DFT results

We ran BLYP on LuB6 (Pm-3m) and found that its theoretical Eg is 0.00 eV. When rhombohedral CdCu3SnSiO8 (R3m) (ε_biax = -2% in the (0001) plane) is calculated with PET-OMat-S (machine-learned potential), the energy relative to the unstrained structure is 5.238 meV/atom and the average in-plane stress (tensile positive) is -3.636 GPa.